First-principles data

DFT-LDA predicts that a 4-layer stack of BN in Ab Ca Ac Cb stacking (sites lettered from the bottom, anions in capitals) (remark: not checked against measurements; the LDA lacks long-range dispersion) has an interlayer binding energy per interface of 10.24 meV Å⁻². rev-vdW-DF2 predicts that single-layer BN stacked on polar single-layer CuInP2Se6 (commensurate √7×√7/1×1 stack, 19° relative rotation, matching strain applied to the polar layer, its dipole moment directed towards BN, which faces its copper side) (remark: not checked against measurements) has an interlayer binding energy of 15.96 meV Å⁻², a d_int (distance between the layers' facing atomic planes) of 3.440 Å and a change in electrostatic potential from the vacuum below to the vacuum above of 0.492 V. rev-vdW-DF2 gives a bilayer of MoSSe (Se-Mo-S from the bottom) on WSe2 sliding from AbA BcB to AbA CaC stacking (sites labeled bottom to top, uppercase for anions and lowercase for cations, strained to the same lattice parameter) (remark: not checked against measurements; sensitive to the choice of valence shells) an interlayer binding energy (in AbA BcB stacking) of 22.30 meV/Å², a sliding barrier (out of AbA BcB stacking) of 16.03 meV per unit cell, a sliding barrier per area (out of AbA BcB stacking) of 1.739 meV/Å², an E_barrier for sliding from AbA CaC of 15.60 meV per unit cell and a peak interlayer shear stress (out of AbA BcB stacking) of 466 MPa. rev-vdW-DF2 gives a parallel bilayer of MoSi2N4 sliding from AbBcBbA BcCaCcB to AbBcBbA CaAbAaC stacking (site order: bottom to top, uppercase = anion) (remark: not checked against measurements; sensitive to the choice of valence shells) an interlayer binding energy of 22.80 meV Å⁻², a sliding energy barrier of 11.37 meV per unit cell, an E_barrier/A for interlayer sliding of 1.557 meV Å⁻² and a maximum lateral force per unit area during interlayer sliding of 465 MPa.